{"formula": "tetragonal As4Cu3MnSr2", "sg": "P-4m2", "case": "gold-for-copper substitution (AuCu) (5-fold site), Au doping level: 16.7%", "xc": "HSE12s", "remark": "not the ground state", "average DOS within approximately ±0.4 eV of the Fermi level [states/eV per atom]": 0.103, "spin polarization near the Fermi level [%]": 11.32, "total spin magnetic moment of the cell [μB]": 9.894, "largest on-site spin moment [μB]": 4.573}
{"formula": "tetragonal FeO4Ti", "sg": "I-4m2", "case": "osmium-for-iron substitution (OsFe), 1-in-5 replacement", "xc": "mBEEF", "remark": "doubtful", "average DOS within approximately ±0.4 eV of the Fermi level [states/eV per atom]": 0.190, "spin polarization near the Fermi level [%]": -18.73, "total spin magnetic moment of the cell [μB]": 16, "largest on-site spin moment [μB]": 3.768}
{"formula": "rhombohedral ordered Sn0.5Ge0.5", "sg": "R3m", "case": "neutral tin vacancy (VSn) (site 4 of 7), supercell size: 42 atoms", "xc": "HSE06 hybrid DFT", "average DOS within approximately ±0.4 eV of the Fermi level [states/eV per atom]": 0.168}
{"formula": "A15 Mo3Pt", "sg": "Pm-3n", "case": "Sn substituting for Pt, 1 in 8", "xc": "DFT (PBEsol)", "average DOS within approximately ±0.4 eV of the Fermi level [states/eV per atom]": 0.915}
{"formula": "cubic Pb3Se4Zn", "sg": "Pm-3m", "xc": "HSE06 hybrid DFT", "remark": "doubtful", "average DOS within approximately ±0.4 eV of the Fermi level [states/eV per atom]": 0.131}
{"formula": "tetragonal AlMg7", "sg": "I4/mmm", "case": "neutral magnesium self-interstitial (Mg_i), supercell size: 40 atoms", "xc": "DFT (PBEsol)", "average DOS within approximately ±0.4 eV of the Fermi level [states/eV per atom]": 0.419}
{"formula": "monoclinic MoS2SeTeTi", "sg": "Pm", "xc": "r2SCAN+D3(BJ)", "average DOS within approximately ±0.4 eV of the Fermi level [states/eV per atom]": 0.506}
{"formula": "CaMgAl", "sg": "P-62m", "case": "Cd substituting for Al (next to 6 Ca and 3 Mg), 1 in 9", "xc": "DFT (PBEsol)", "average DOS within approximately ±0.4 eV of the Fermi level [states/eV per atom]": 0.641}